DFT results

Crystal & System & Functional & Remark & ⁷¹Ga quadrupole coupling C_Q (eQV_zz/h) [MHz] & Asymmetry parameter η of the electric field gradient tensor \\
\hline
low-density amorphous InGaZnO$_{4}$ (4.75 g/cm³) & Ga atom (bonded to 4 O; 2.93 Å from the defect) at an O vacancy (charge +2; the missing O was bonded to 2 Ga and 1 Zn; nearest metals Ga at 2.5 Å, Ga at 2.9 Å, Zn at 3.0 Å, Ga at 3.6 Å and In at 3.8 Å) & DFT-r2SCAN & such values missed their lab check; a learned potential made the glass & 20.3 & 0.30 \\